[rev-vdW-DF2] interstitial H in the subsurface of Si-terminated NiSi2(111), 2.0 × 10¹⁴ H atoms/cm², most stable position down to a depth of 2.58 Å: perpendicular height of hydrogen measured from the outermost atoms of the clean surface = -2.01 Å, distance between H and the closest Si atom = 1.60 Å, q_Bader(H) = -0.57 e
[r2SCAN on HSE06 geometries] β-trisilicon tetranitride (space group P6_3/m), (V_Si–V_N) defect complex, charge 0, spin 1/2, on the N site with 3 Si at a mean 1.73 Å, about Cs symmetry, nucleus: Si with 4 N at 1.70 to 1.77 Å, 3.41 Å from the atom with the most spin, mean of 2 alike (remark: the isotropic part lacks core polarization): ²⁹Si isotropic hf coupling (Axx + Ayy + Azz)/3 = 2.63 MHz, anisotropic ²⁹Si hyperfine constant b (A∥ = a + 2b) = -0.36 MHz
[r2SCAN with a full core hole] reduced-density amorphous InGaZnO4 (ρ = 4.75 g cm⁻³), O atom (neighbours Ga at 1.88 Å (which has 4 O), Ga at 2.03 Å (5 O), In at 2.22 Å (5 O), In at 2.27 Å (5 O)), defect-free quenched configuration #3, spectral broadening 1 eV, measured ZnO peak used as the energy calibration standard (remark: not checked against measurements; a learned potential made the glass): X-ray absorption cross-section σ at O K-edge peak 1 of 5 = 0.96 Mb, peak absorption cross section at the oxygen K edge (2nd peak out of 5) = 0.94 Mb, O K-edge XAS peak height (absolute cross section, 3rd of 5 peaks) = 0.79 Mb, O K-edge XAS peak cross-section (peak 4 of 5) = 0.69 Mb, O K-edge XAS peak cross-section (peak 5 of 5) = 0.45 Mb
[ωB97M-V/C-PCM//B3LYP-D4] reaction of the HF2⁻ anion with In(OH)2(H2O)–OIn(OH)2(H2O) (model compound for In2O3) that cleaves the In–O linkage in water, explicit solvation by 3 further H2O, 1 mol dm⁻³ etchant, mechanism in which the metal first coordinates the new ligand (remark: this method missed its lab check; the metal has fewer neighbors than in many solids, so may react far more easily than its film; the metal may hold too few waters; ωB97M-V's barriers on metals are below measured ones; forms with a further bridge, which can be much lower, were left out): maximum Gibbs energy rise from the reactants or any minimum to a later transition state at 25 °C = 42.3 kJ mol⁻¹, common logarithm of the transition-state theory (TST) rate per bond per second in 1 molar etchant at 25 °C = 5.4
[r2SCAN-D4/SMD//B3LYP-D4] the aqueous cleavage of the Si-N bond of Si(NH2)3-N(SiH3)2 (a cluster model of silicon nitride) by water (helped by H3PO4), 3 further explicit waters, etchant at 1 mol/L, associative path (remark: this method missed its lab check): Gibbs energy of the fourth transition state relative to the separated reactants (Si-O forms and H transfer, 25 °C) = -17.2 kJ/mol, G(INT4, adduct) − G(separated reactants) at 25 °C = -87.6 kJ mol⁻¹, ΔG(TS5) vs. separated reactants (H transfer, 25 °C) = -54.9 kJ mol⁻¹, relative Gibbs energy of intermediate 5 (adduct, 25 °C, separated reactants = 0) = -54.7 kJ mol⁻¹, Gibbs energy of the sixth activated complex (Si-N cleavage) minus the summed Gibbs energies of the isolated reactants at 25 °C = -27.2 kJ mol⁻¹, Gibbs energy ΔG of the post-reactive complex relative to the reactants at infinite separation (25 °C) = -100.8 kJ mol⁻¹
[PBEsol (partly with r2SCAN force constants) + T-matrix and Boltzmann transport] zinc-blende gallium monoarsenide, Ge_Ga defect, q = +1, defect density 1×10²⁰ cm⁻³, RTA at 300 K, without phonon-carrier scattering (remark: the same calculation in r2SCAN missed its lab check on dopants that give free carriers; the defect's scattering is probably a little low): 50% accumulation frequency of the lattice thermal conductivity = 1.6 THz, Λph at 50% cumulative κph = 240 nm
[r2SCAN-D4//ωB97X-D3(BJ)] electron-impact cracking of VCl3I gas to VCl2I⁺ + Cl + 2e⁻ (remark: not checked against measurements): 0 K thermochemical limit for the reaction = 12.05 eV
[rev-vdW-DF2//r2SCAN+rVV10] initially bare Si(111), with adatoms and rest atoms (2×2), after adsorbing 1.3 H per nm², reaction H(g) → H(surface), 1.53 nm² cell (remark: r2SCAN+rVV10 missed its lab check on metals): ΔEr averaged over coverage from 0 to this value = -3.19 eV
[DD-r2SCAN] alpha-gallium mononitride, O_i defect, global-minimum configuration found for each charge state (remark: not checked against measurements): (0/2-) transition level above the valence band = 3.00 eV, pressure dependence of the (0/-2) level above EV, d(ET − EV)/dP = 1 meV/GPa, pressure coefficient of EC − ε(0/-2) = 37 meV/GPa
[HSE06 ΔSCF on r2SCAN+rVV10 geometries] amorphous SiO2 with 4.1 OH per nm², C atom (in C6H6N; bonded to 2 C and N) of the adsorbed product of the step OH* + aniline → NHPh* + H2O, coverage 0.69 per nm² (remark: its lab check passed, but had no case like this; one small patch, and a learned potential made the glass; the surface is metastable, as it has a lower form; the product may have lower forms): C 1s binding energy (referenced to the vacuum level of the adsorbate-free surface, calibrated to one measured line) = 291.42 eV
[r2SCAN+rVV10] ZrO2 in the polar orthorhombic Pca2_1 structure with La replacing 6.25% and Si replacing 3.12% of the cations, charge-balanced by vacancies on 1.56% of the O sites, zero stress, single Zr29La2SiO63 SQS, single domain, axis 1 ∥ long axis, axis 3 ∥ P (fluorite reference) (remark: not checked against measurements): piezoelectric coefficient e33 = -1.49 C/m2, piezoelectric coefficient e31 = -1.11 C/m2, piezoelectric coefficient e32 = -1.85 C/m2, piezoelectric coefficient e15 = 0.48 C/m2, piezoelectric coefficient e24 = 0.84 C/m2
[r2SCAN meta-GGA] amorphous In-Zn oxide (In:Zn = 1:5), O atom (neighbours Zn at 1.94 Å (which has 4 O), Zn at 1.95 Å (4 O), Zn at 2.01 Å (4 O), Zn at 2.03 Å (4 O); 2.41 Å from the defect) at interstitial H (charge 0; as H on metal; nearest metals Zn at 1.7 Å, Zn at 1.7 Å, Zn at 2.5 Å, Zn at 2.9 Å and Zn at 3.0 Å) (remark: a learned potential made the glass; the structure isn't a minimum in HSE06; this form is never the stable one in HSE06): ¹⁷O Fermi contact term = -26.7 MHz, principal ¹⁷O HFCC (smallest in magnitude) = -8.8 MHz, intermediate-magnitude principal value of the ¹⁷O hyperfine tensor = -9.0 MHz, largest-magnitude principal value of the ¹⁷O hyperfine tensor = -62.2 MHz
[scalar-relativistic CCSD(T)] an isolated pair of neutral Cu and Pd atoms, lowest electronic state found, relative to the separate atoms (remark: not checked against measurements): V(r = 0.9 Å) = 215.5 eV, V(r = 1 Å) = 135.0 eV, V(r = 1.1 Å) = 84.75 eV, V(r = 1.2 Å) = 53.31 eV, V(r = 1.4 Å) = 20.17 eV, V(r = 1.5 Å) = 11.98 eV
[r2SCAN meta-GGA] a-InGaZnO (In:Ga:Zn = 1:1:4), O atom (bonded to 1 In and 3 Zn; 3.34 Å from the defect) at an O vacancy (charge +2; the missing O was bonded to 1 In and 3 Zn; nearest metals Zn at 2.4 Å, Zn at 2.4 Å, Zn at 2.4 Å, In at 2.6 Å and Zn at 3.1 Å) (remark: not checked against measurements; a learned potential made the glass; includes a lasting rearrangement of the glass; without the cell's charged background, about 0.2 eV higher per unit of positive charge; with the core hole its sign may differ): ΔEB(O 1s, initial state) with respect to the pristine-film O average = 0.45 eV, defect-induced initial-state shift in the O 1s binding energy of the same atom = 0.29 eV
[transition-state theory on optB88-vdW//r2SCAN+rVV10] amorphous TiO2 with 4.1 OH/nm², RuO4 adsorbed, supercell area of 1.46 nm² (remark: not checked against measurements; one patch of a glass that a learned potential made): activation energy for molecular desorption from the Arrhenius equation at 250 °C = 0.49 eV, log10 of the rate coefficient for molecular desorption in s⁻¹ at 150 °C = 10.3, log10 of the rate coefficient for molecular desorption in s⁻¹ at 250 °C = 11.5, log10 of the rate coefficient for molecular desorption in s⁻¹ at 350 °C = 12.2, log10 of the rate coefficient for molecular desorption in s⁻¹ at 450 °C = 12.7
[HSE06 on r2SCAN+rVV10 geometries] Mg-substituted ZnO in the layered hexagonal phase, kept flat, with Mg at 16.7% cation-site occupancy, epitaxial constraint: wurtzite-phase (0001), biaxial strain +1%, single quasirandom configuration, Zn40Mg8O48 (remark: not checked against measurements): energy relative to the wurtzite film = 210.1 meV per formula unit